DFT results

[PBEsol] AuCu7Sn8 in P-3m1, neutral Cu vacancy (site 4 of 4), 48-atom cell, from the pure elements: defect formation energy = 0.54 eV
[r2SCAN+D3(BJ)] TaW₃S₇Se in Pm, Va(W)⁰ center (next to 4 S and 2 Se), 24 atoms/cell: mean outward shift of the defect site's first shell of neighbours = 0.034 Å, largest shift of a host atom = 0.411 Å
[r2SCAN] tantalum iron phosphide (Ta₄FeP) in P4/mcc, Va(Fe)⁰ center, 24 atoms/cell: density of states within about 0.4 eV of the Fermi level = 0.766 states/eV per atom
[HSE06] Ti-Nb-Bi compound Ti₆NbBi in Amm2, Pb(Bi) center, substituted fraction x = 1/4 (remark: doubtful: it includes the strain energy of another functional's geometry): substitution energy = 0.27 eV
[HSEsol] Cs₂HfF₄Cl₂ in C2/m, Va(F)⁰ center, 36 atoms/cell (remark: doubtful: differences from other cells or methods may come from unequal k-meshes, smearings or other settings): largest spin moment on one atom = 0.225 μB
[HSE06] La₈As₃PSe₄ in R3̄m: density of states within about 0.4 eV of the Fermi level = 0.341 states/eV per atom
[r2SCAN+SOC] SnSi₃C in Imm2, (010) surface plane, film 5.6 angstroms in thickness: density of states within about 0.2 eV of the Fermi level = 0.312 states/eV per atom
[r2SCAN] Ba-Sr-Pd compound BaSr₃Pd in Cmc2₁, (110) surface plane, film 7.4 angstroms in thickness: work function = 2.26 eV
[r2SCAN+SOC] Zr₈C₅N₃ in R3̄m, P(C) center (site 1 of 3), P doping level: 10%: density of states within about 0.4 eV of the Fermi level = 0.238 states/eV per atom
[r2SCAN] Pt-Cu compound PtCu₂ in P3̄m1, (101̄0) surface plane, film 4.6 angstroms in thickness: mean distance to the nearest neighbour = 2.487 Å, distance between the film's outermost nuclei = 4.403 Å, shortest distance between two atoms = 2.442 Å
[HISS] ZrS₂Br₂ in P1̄, ultrathin sheet, 4-layer slab (remark: doubtful: the cell may not be fully relaxed): calculated smallest direct gap = 2.739 eV, hole mass (harmonic mean over directions) = 2.401 m_e
[r2SCAN+rVV10] cobalt aluminum chloride (CoAlCl₆) in C2: volume = 21.0 Å³/atom
[PBEsol] Y₄AsSe₃ in Cmmm, S(Se) center (site 1 of 2), substituted fraction x = 1/12: density of states within about 0.4 eV of the Fermi level = 0.407 states/eV per atom
[vdW-DF3-opt2] ordered InAs₀.₇₅Sb₀.₂₅ in Pmm2, S(As) center (site 2 of 2), substituted fraction x = 1/12 (remark: doubtful: it includes the strain energy of another functional's geometry): substitution energy = -0.54 eV
[PBEsol] B2 PdCu in Pm3̄m, Pb(Pd) center, substituted fraction x = 1/16: substitution energy = 0.06 eV
[rev-vdW-DF2] Mg-Au-Ag compound Mg₄Au₂Ag₃ in P3̄m1: density of states within about 0.4 eV of the Fermi level = 0.258 states/eV per atom
[r2SCAN] SrScSb in I4/mmm, Hf substituting for Sc, 1 in 10: density of states within about 0.4 eV of the Fermi level = 0.985 states/eV per atom
[LDA] Ag-Au-Sn compound AgAuSn₈ in C222: density of states within about 0.4 eV of the Fermi level = 0.438 states/eV per atom
[PBEsol] Hf3TiRh4Si4 in Pm: volume = 15.1 Å³/atom
[MACE-MPA-0 (machine-learned potential)] Y5Ag2In in I4/mcm, neutral Y vacancy (14-fold site), 32-atom cell, from the pure elements: defect formation energy = 1.26 eV
[HSE12s] lithium calcium antimonide (LiCaSb) in Pnma: calculated widest gap near the Fermi level = 1.175 eV, calculated gap between filled and empty levels = 1.175 eV
[r2SCAN] BaLa₄FeCu₄O₁₃ in P4/m, Cu(La)⁰ center, 46 atoms/cell (remark: doubtful): mean outward shift of the defect site's first shell of neighbours = -0.034 Å, largest shift of a host atom = 0.464 Å
[r2SCAN+SOC] Sr-Mg-In-Sn compound SrMg₂InSn in I4mm, (100) surface plane, film 9.3 angstroms in thickness (remark: doubtful: it includes the strain energy of another functional's geometry): surface energy = 0.83 J/m2
[HSE06] Pd-Au compound Pd₈Au₃ in C2/m (remark: doubtful: it includes the strain energy of another functional's geometry): energy of formation = -0.08 eV/atom